La4AsS3 in I4/mmm by DFT-r2SCAN → difference in reflectivity between polarization directions at a wavelength of 555 nm 0 points
CaHf2N3 in Pnma by DFT-r2SCAN → difference in reflectivity between polarization directions at a wavelength of 555 nm 13 points